{"formula": "Si(111) with all top-layer Si atoms singly H-terminated", "case": "reaction Si-H* + BCl3 → Si-BCl2* + HCl (ligand exchange on a hydrogen-ended surface), 1.15 nm² cell", "xc": "r2SCAN+rVV10", "change in zero-point energy from the adsorbed initial state to the transition state [eV]": -0.07, "ΔZPE (separated reactants → transition state) [eV]": -0.06, "ZPE correction to the pre-reaction adsorption energy [eV]": 0.01, "zero-point energy correction to the reaction energy (separated reactants to separated products) [eV]": -0.05}
{"formula": "α-cristobalite SiO2(101) surface with a single-silanol density of 4.9 nm⁻²", "case": "reaction O-HfCl3* + H2Se → O-HfCl2(SeH)* + HCl (co-reactant's ligand exchange; following O-H* + HfCl4 → O-HfCl3* + HCl; the grafted Hf is bonded to one O and one OH of the surface), 1.63 nm² cell", "xc": "r2SCAN+rVV10", "change in activation energy on including ZPE, with the adsorbed state as the initial state [eV]": -0.05, "ZPE(TS) − ZPE(separated reactants) [eV]": 0.02, "ZPE correction to the adsorption energy of the unreacted adsorbed state [eV]": 0.07, "zero-point energy correction to the reaction energy from the separated reactants to the separated products [eV]": 0.00}
{"formula": "otherwise bare Si(001)-2×1 with a single-atomic-layer Ge termination", "case": "reaction GeH2* → Ge* + H2(g) (elimination from an adsorbed fragment; the group's H leaves with one of its own H atoms) bridging neighbouring atoms of two dimers in one row (Ge and Ge), 2.36 nm² cell", "xc": "r2SCAN+rVV10", "remark": "other bonds change too; the surface rearranged as it relaxed", "zero-point correction to the activation barrier [eV]": -0.09, "ZPE correction to the reaction energy, with separated products as the final state [eV]": -0.12}